compound & symmetry & system & theory & remark & vacuum work function [eV] \\
\hline
CuC$_4$N$_2$H$_4$Cl$_2$ & - & 2D sheet & DFT-LDA & doubtful: the run may have ended in a false, metastable or unconverged electronic or spin state & 5.2 \\
LaRhPdSbAs & P4/nmm & (100) surface, 13.4 Å film & r2SCAN meta-GGA & - & 4.2 \\
tetragonal rubidium cobalt fluoride (Rb$_2$CoF$_4$) & I4/mmm & (001) slab, 13.7 Å film & BLYP & - & 2.1 \\
tetragonal Heusler Rh$_2$MnSb & - & (100) slab, 4.1 Å film & GGA-PBEsol & - & 4.4 \\
monoclinic V$_3$Rh$_7$ intermetallic & C2/m & (100) slab, 13.3 Å film & HSE06 hybrid DFT & - & 4.2 \\
LaTlI & - & neutral La vacancy in a sheet, 24-atom cell & HSE06 hybrid DFT & doubtful & 4.2 \\
Pt8Al & I4/mmm & (100) surface, 12.4 Å film & GGA-PBEsol & - & 5.3 \\
orthorhombic Au$_5$Ag$_6$Zn intermetallic & Immm & (001) slab, 6.0 Å film & GGA-PBEsol & - & 4.8 \\
PdNi2 & P-3m1 & (0001) surface, 12.4 Å film & GGA-PBEsol & - & 5.2 \\
Ru2Ni2Cu3 & R3m & (11-20) surface, 3.9 Å film & r2SCAN meta-GGA & doubtful & 4.3 \\
trigonal RuCo$_2$Ag intermetallic & P3m1 & (11-20) slab, 6.6 Å film & GGA-PBEsol & - & 4.5 \\
L12 Ni$_3$Ge & - & (311) slab, 4.3 Å film & WC & - & 4.6 \\
LuPo & Fm-3m & (110) surface, 6.5 Å film & r2SCAN meta-GGA & - & 3.2 \\
monoclinic Co$_3$PdSiGe$_3$ & Cm & (010) slab, 5.4 Å film & r2SCAN meta-GGA & - & 4.8 \\
orthorhombic tantalum niobium germanide (TaNbGe) & Pnma & (001) slab, 16.9 Å film & HSE03 & - & 4.2 \\
hexagonal cobalt nickel germanide (CoNiGe) & P-62m & (10-10) slab, 5.7 Å film & r²SCAN+rVV10 & - & 4.7 \\
tetragonal yttrium palladium telluride (Y$_5$PdTe$_4$) & I4/m & (110) slab, 13.4 Å film & GGA-PBEsol & - & 3.4 \\
rhombohedral barium rhodium antimonide (BaRh$_2$Sb) & R-3m & (11-20) slab, 4.5 Å film & v2-sregTM & - & 3.7 \\
Ta2WMo2 & Fmm2 & (010) surface, 4.6 Å film & r²SCAN+SOC & - & 4.7 \\
rhombohedral La$_2$PtAl intermetallic & R3m & (11-20) slab, 13.6 Å film & GGA-PBEsol & - & 3.3 \\
tin nickel fluoride (Sn$_2$NiF$_6$) & - & Cr substitutional on Ni (Cr$_{Ni}$) in a sheet, 1 in 4 & r2SCAN meta-GGA & - & 4.2 \\
orthorhombic niobium nickel silicide (NbNiSi) & Pnma & (001) slab, 7.0 Å film & GGA-PBEsol & - & 4.2 \\
tetragonal Sc$_3$Ir$_2$Zn intermetallic & P4/mmm & (101) slab, 9.1 Å film & HSE06 hybrid DFT & - & 3.5 \\
tetragonal Nb$_4$VRu intermetallic & P4/mmm & (110) slab, 11.2 Å film & r²SCAN+SOC & - & 4.4 \\